Simulation summary

r2SCAN run on ScVFe2C in P4/mmm, no. 123 (remark: doubtful: a missing or small moment may come from starting with too little spin, or none) finished: V/N = 11.8 Å3/atom
PBEsol run on Ti2SiGe in Pmmm, no. 47 finished: V/N = 14.9 Å3/atom
HSE06 run on Mo5Cu3Ni2 in Cm, no. 8, under 10 GPa pressure finished: electronic DOS in a window of about ±0.2 eV centered on the Fermi energy = 0.508 states/eV per atom
HSEsol run on LaHf in Pm-3m, no. 221 finished: C11 = 43.92 GPa, C12 = 66.41 GPa, C44 = 46.75 GPa